{"compound": "ordered ScGa0.5Al1.5", "space_group": "R-3m", "method": "MACE-MPA-0 (machine-learned potential)", "shear modulus (VRH average) [GPa]": 65.85, "E_Hill [GPa]": 161.1, "elastic tensor component C11 [GPa]": 181.1, "elastic tensor component C12 [GPa]": 50.67, "elastic tensor component C13 [GPa]": 55.34, "elastic tensor component C33 [GPa]": 189.9}
{"compound": "ordered AgIn1.5Al1.5", "space_group": "R32", "method": "PBEsol", "theoretical band gap [eV]": 0.00}